Crystal & Space group & System & Theory & Remark & Result & expt. \\
\hline
Nb3B2 & P4/mbm & dilute Hf solute on Nb's site & r²SCAN & with a chemical potential of -0.16 eV for the replaced atom & solution energy relative to the elemental solute 0.15 eV & - \\
(201) Y₃SeO₇ surface & C222₁ & O termination above O (out of 3 O), Y, O and Se and, on the other side, O termination above 2 O (out of 3 O), Y, O and Se & r²SCAN & - & azimuthally averaged mean surface stress (tensile > 0) 0.1 N/m & - \\
Y₃C & Immm & - & r2SCAN+rVV10 & - & enthalpy of formation -0.27 eV atom⁻¹ & - \\
B20 ruthenium monosilicide & - & Ruᵢ diffusion, path: the easiest & r2SCAN on a learned potential's paths & - & migration barrier 1.01 eV & - \\
Mg₂NF & I4₁/amd & Fᵢ center & r2SCAN with HSE06 band edges & - & zero-phonon line for electron capture in charge state 0 2.43 eV; relaxation energy E_rel (electron capture, initial charge 0) 1.13 eV; avg. phonon energy (e⁻ capture at q = 0) 58 meV; S (Huang–Rhys, lower bound) for e⁻ capture at q = 0 19.4; classical electron capture barrier for charge state 0 0.38 eV; peak photon energy emitted if electron capture by the 0 charge state is radiative 1.30 eV & - \\
CoCO₃ (cobalt(II) carbonate) & R-3c & interchange of one C atom and one O atom, charge: 0 & r2SCAN+U & ends as another defect, in which an exchanged atom lies far from the site that it was given & E_f (close antisite pair) 11.13 eV & - \\
α-aluminum oxide & R-3c & Zn_Al-Va_Al associate & HSE & Zn_Al–v_Al(-4) may not be converged; Zn_Al–v_Al can rearrange into a lower defect & spin magnetic moment in the -4 charge state 0 μ_B & - \\
pabstite (SnBaSi₃O₉) & - & F_O center, site 12l at 0.09 0.41 0.11 & HSE & - & (+/-) thermodynamic transition level above the valence band edge 4.62 eV; (+/-) thermodynamic transition level below the conduction band edge 1.18 eV & - \\
(100) MnYGe surface & Pnma & Y termination above Mn & r²SCAN & - & average surface stress (fxx + fyy)/2 (positive in tension) 1.1 N/m & - \\
Au₂Se₃O₁₀ & Cmc2₁ & K_Au center & HSE & - & (+/0) thermodynamic transition level above the valence band edge 0.81 eV; (+/0) thermodynamic transition level below the conduction band edge 1.86 eV; (0/-) thermodynamic transition level above the valence band edge 1.23 eV; (0/-) thermodynamic transition level below the conduction band edge 1.44 eV; (-/2-) thermodynamic transition level above the valence band edge 1.87 eV; (-/2-) thermodynamic transition level below the conduction band edge 0.80 eV & - \\
In(NO₃)₃ (indium(III) nitrate) & Cc & Mg_In center & DD-RSH-CAM & further charges may be stable & (0/-) thermodynamic transition level above the valence band edge 2.69 eV; (0/-) thermodynamic transition level below the conduction band edge 6.43 eV & - \\
Cu2O & Pn-3m & Ge migration by the interstitial mechanism, cuprite, charge +2 & HSE & - & Em (3D) 0.38 eV & - \\
δ′-SrSiO3 & P21/c & Si vacancy, site 4e at 0.16 0.09 0.41, in the growth that favours it most & r2SCAN with HSE06 band edges & - & formation energy in the -4 charge state with the Fermi level at the valence band maximum 18.11 eV & - \\
BAs & F-43m & P migration by the vacancy mechanism, zinc-blende, on As's site, paired with a vacancy of As, charge -1, unpaired electrons: 2 & r²SCAN & In r2SCAN the search met a form with two or more host atoms on other elements' sites, 4.1 eV under the path's top & Em (3D) 6.34 eV; maximum E_saddle among steps that move the dopant 6.34 eV & - \\
hcp titanium & - & Sn–vacancy pair moving on the Ti sublattice & r²SCAN & - & migration energy barrier Em parallel to the (0 0 1) plane 0.67 eV; maximum E_saddle among steps that move the dopant 0.66 eV; Em (3D, upper bound) 0.94 eV; Qd 2.81 eV; energy of vacancy formation 2.34 eV; impurity-vacancy binding energy (positive for attraction) 0.20 eV & Ti (β, Im-3m): activation energy of diffusion 3.0008 eV (for Sn, above about 1200 C, radioactive tracer) \\
(010) Sn₆NiHo₂ surface & Cmmm & 2 Sn termination above Ni & r²SCAN & - & work function 4.38 eV & - \\
Bi3InMo2O12 & C2/c & Pb on Bi's site, site 4e at 0 0.16 0.25 & DD-RSH-CAM & - & (+/0) thermodynamic transition level above the valence band edge 1.09 eV; (+/0) thermodynamic transition level below the conduction band edge 3.62 eV; (0/-) thermodynamic transition level above the valence band edge 1.21 eV; (0/-) thermodynamic transition level below the conduction band edge 3.50 eV & - \\
ethylene glycol (C₂H₆O₂) & - & Va_H center, site 4a at 0.12 0.12 0.32 & r2SCAN+rVV10 with HSE06 band edges & - & zero-phonon line for electron capture in charge state +1 4.12 eV; relaxation energy E_rel (electron capture, initial charge +1) 1.91 eV; avg. phonon energy (e⁻ capture at q = +1) 112 meV; classical electron capture barrier for charge state +1 0.64 eV; peak photon energy emitted if electron capture by the +1 charge state is radiative 2.21 eV; emission FWHM at 300 K for electron capture in charge state +1 1.10 eV & - \\
VSbO₅ & C2/c & random substitutional alloy & r²SCAN & - & enthalpy of formation -1.91 eV atom⁻¹ & - \\
(100) V₃MgO₇ surface & Pnma & Mg termination above 2 O, O and 2 V, from the bulk band edges & r2SCAN+U & - & VBM depth below vacuum 4.50 eV & - \\
α-quartz silicon dioxide & P3₂21 & Va_O center & HSE & shallow levels aren't counted & most positive stable net charge 2 e; most negative stable charge state -1 e & - \\
ZnCu₂SiSe₂S₂ & C2 & Va_S center & r2SCAN with HSE06 band edges & further charges may be stable & (0/-) thermodynamic transition level above the valence band edge 1.37 eV; (0/-) thermodynamic transition level below the conduction band edge 0.69 eV; (-/2-) thermodynamic transition level above the valence band edge 1.83 eV; (-/2-) thermodynamic transition level below the conduction band edge 0.22 eV & - \\
(110) C16 NiZr₂ surface & - & Zr termination above 2 Ni & r²SCAN & - & work function 3.53 eV & - \\
MgHfO3 & R3c & (11-20) surface, ending in O over 2 O & r²SCAN & - & energy of occupied surface states above the valence band maximum 0.84 eV; unoccupied surface-state depth (Ec − Ess) 0.85 eV; average surface stress (fxx + fyy)/2 (positive in tension) 0.4 N/m & - \\